First-principles data

[r2SCAN ΔSCF on r2SCAN+rVV10 geometries] hydroxyl-covered MgO(111) bearing 13.1 bridge-bonded OH per nm², surface Mg atom (bonded to 5 O, and to O of the adsorbate; 1.1 Å below the adsorbate-free surface's top heavy atom; one of 3 alike) beside reacted atomic O (turned into HO2 (with OH from the slab, on Mg)), surface concentration Γ = 1.09 nm⁻² (remark: other products may be lower): Mg 2p3/2 binding energy shift relative to the substrate peak = 0.09 eV, initial-state term of ΔE_B(Mg 2p3/2) relative to the substrate line = -0.08 eV, final-state (screening) contribution to the Mg 2p3/2 binding energy shift from the substrate line = 0.17 eV